Simulation summary

compound  symmetry  method  result
Sr2Si5N8  Pmn21  r²SCAN  C11 365 GPa; C12 71.8 GPa; C13 77.4 GPa; C22 280 GPa; C23 130 GPa; C33 324 GPa
Ag2GeTe2S  Cmc21, orthorhombic  r2SCAN+rVV10 and r2SCAN  C44 9.5 GPa; C55 14.3 GPa; C66 11.7 GPa